First-principles data

Within r2SCAN, W on Ga's site with added H near the interface of amorphous SiO2 on amorphous InGaZnO4 (0.3 Å into the amorphous InGaZnO4 from interface 1) (remark: one site in one model; the passivant doesn't stay bonded at the defect; its depth differs with its charge; not checked against measurements) is found to have a hydrogen binding energy with respect to interstitial H 6.0 Å into amorphous InGaZnO4 (positive = bound), Fermi level at the conduction-band minimum of amorphous InGaZnO4 of 0.18 eV.